Crystal & Space group & System & Functional & Result \\
\hline
Au-Ag-Zn compound Au$_{2}$AgZn & - & (110) film, thickness ≈ 10 Å, In substituted for the outermost Ag & r2SCAN meta-GGA & workfunction 4.59 eV \\
orthorhombic yttrium scandium nitride (Y$_{2}$ScN$_{3}$) & Immm, orthorhombic & (0 1 0) slab, film 7.1 angstroms in thickness & r2SCAN meta-GGA & E$_{vac}$ − E$_{CBM}$ 2.68 eV \\